At the r2SCAN meta-GGA level, B2 PtAl shows a density of states within about 0.2 eV of the Fermi energy of 0.315 states/eV per atom and an average band velocity magnitude at EF of 9.986 10⁵ m/s.

According to HISS, AuAgIn3Sn in Pmm2 (at p = 4.5 GPa) has a density of states within about 0.2 eV of the Fermi energy of 0.260 states/eV per atom.

According to HSE06 hybrid DFT, TaGe in Fm-3m has a density of states within about 0.2 eV of the Fermi energy of 0.486 states/eV per atom and an average band velocity magnitude at EF of 7.353 10⁵ m/s.

At the MS2 level, VCr2 in Fd-3m shows a density of states within about 0.2 eV of the Fermi energy of 1.207 states/eV per atom.

At the AM05 level, NaO3 in P21 (at 20 GPa) (remark: doubtful: the cell's symmetry or starting geometry may have kept it from a lower structure) shows a density of states within about 0.2 eV of the Fermi energy of 0.549 states/eV per atom.

At the r²SCAN+SOC level, SnPb5Si2 in I-4 shows a density of states within about 0.2 eV of the Fermi energy of 0.131 states/eV per atom.

At the optB88-vdW level, TiNiCuAl in P-6m2 (fixed ZrNiCuAl cell) shows a density of states within about 0.2 eV of the Fermi energy of 0.772 states/eV per atom.

According to DFT (PBEsol), La2Ge2Se in R-3m (fixed La2Ge2Te cell) has a density of states within about 0.2 eV of the Fermi energy of 0.401 states/eV per atom.